First-principles data

Within HISS, a vacancy of Si next to interstitial O in diamond cubic Si [Fd-3m] (net spin 1 μB at charge +1 and 0 μB at charge 0) (remark: a lower electronic state was found; one vibration describes it poorly; from an extrapolated curve; such values missed their lab check) is found to have a S (q = +1, from the q = 0 geometry) of 43.
Na at an interstitial site in quartz (silica) [P3_221] (net magnetization 1 μB (q = 0), 0 μB (q = -1), metastable geometry for q = -1) was studied in DD-r2SCAN (remark: one charge is never the lowest (negative U); one vibration describes it poorly; such values missed their lab check), where its S (q = 0, from the q = -1 geometry) equals 97, its effective phonon energy ħΩ in charge state 0, along the 0/-1 configuration coordinate equals 36 meV, its S (q = -1, from the q = 0 geometry) equals 36, its effective phonon energy ħΩ in charge state -1, along the 0/-1 configuration coordinate equals 52 meV and its spectral width of the emission at T = 0 K (h⁺ capture, initial q = -1) equals 0.62 eV.
An Ir-on-Al substitution in α-aluminum oxide (total magnetization (μB): 2 for q = -2, 1 for q = -3) was studied in HISS (remark: one charge is never the lowest (negative U); the spin is unsure; a lower electronic state was found; one vibration describes it poorly; such values missed their lab check), where its S (q = -2, from the q = -3 geometry) equals 100, its effective phonon energy ħΩ in charge state -2, along the -2/-3 configuration coordinate equals 23 meV, its S (q = -3, from the q = -2 geometry) equals 85, its effective phonon energy ħΩ in charge state -3, along the -2/-3 configuration coordinate equals 32 meV and its spectral width of the emission at T = 0 K (h⁺ capture, initial q = -3) equals 0.58 eV.
Within DD-r2SCAN, an Ir-on-Si substitution in beta-silicon nitride (net magnetization 1 μB (q = -2), 0 μB (q = -3), metastable geometry for q = -2) (remark: the spin is unsure; a lower electronic state was found; one vibration describes it poorly; such values missed their lab check) is found to have a S (q = -2, from the q = -3 geometry) of 50, an effective phonon energy ħΩ in charge state -2, along the -2/-3 configuration coordinate of 28 meV, a S (q = -3, from the q = -2 geometry) of 18, an effective phonon energy ħΩ in charge state -3, along the -2/-3 configuration coordinate of 48 meV, a PL FWHM (0 K, electron capture, initial charge -2) of 0.41 eV and a spectral width of the emission at T = 0 K (h⁺ capture, initial q = -3) of 0.50 eV.
A Hg-on-Hf substitution in monoclinic hafnia (net magnetization 1 μB (q = -3), 0 μB (q = -4), metastable geometry for q = -4) was studied in r²SCAN (remark: one charge is never the lowest (negative U); one vibration describes it poorly; such values missed their lab check), where its S (q = -3, from the q = -4 geometry) equals 110, its effective phonon energy ħΩ in charge state -3, along the -3/-4 configuration coordinate equals 14 meV and its effective phonon energy ħΩ in charge state -4, along the -3/-4 configuration coordinate equals 18 meV.
Within r²SCAN, Se on O's site in InGaZnO4 [P2/m] (with its cations ordered, on the O site with 1 Ga + 3 In neighbours at a mean 2.15 Å, net spin 1 μB at charge +3 and 0 μB at charge +2, in a metastable form at charge +2) (remark: it has rearranged away from the named sites; one charge is never the lowest (negative U); an unsure charge correction; one vibration describes it poorly; one charge would lose its carrier to a band; from an extrapolated curve; such values missed their lab check) is found to have a S (q = +3, from the q = +2 geometry) of 49.